Simulation summary

- SrCu$_{2}$SiTe$_{4}$ [#121]: r2SCAN+rVV10 compression modulus 40 GPa
- Dy<sub>2</sub>PbPt<sub>2</sub> [No. 127]: r²SCAN volumetric mass density 13.78 g/cm3, DOS at the Fermi level 0.434 per eV per atom
- D019 Co<sub>3</sub>Pt: r²SCAN largest local moment 2.05 μ_B, μ_0M_s 1.47 T, abs(P(E<sub>F</sub>)) 44 %, E(lowest non-FM order) − E(FM) 97 meV per magnetic atom [expt.: saturation magnetisation 1.38 T (hexagonal, 298 K)]
- Hf<sub>3</sub>Ni<sub>3</sub>ScTe<sub>8</sub>Tl [No. 8], temperature: 300: HSE06 component of the lattice thermal conductivity tensor along c at 300 K (DFT-HSE06, BTE) 0.09 W m-1 K-1